First-principles data

Task: estimate the HSE06@PBE result for a (001) slab of orthorhombic zinc monoarsenide (film thickness 7.6 Å).
Answer: electron affinity 3.75 eV

Task: estimate the HSE06+D3(BJ) result for a sheet of GeAsSe (Pnna) (3 layers).
Answer: electron affinity 3.74 eV

Q: What does HSE06 give for a neutral selenium-on-tellurium antisite defect in a sheet of Sb₂Se₂Te (simulation box of 35 atoms) (remark: doubtful)?
A: The electron affinity is 4.17 eV.

Q: What does PBEsol give for a two-dimensional crystal of AuH₄CoO₄ (P-1) (1 layer thick)?
A: The electron affinity is 2.93 eV.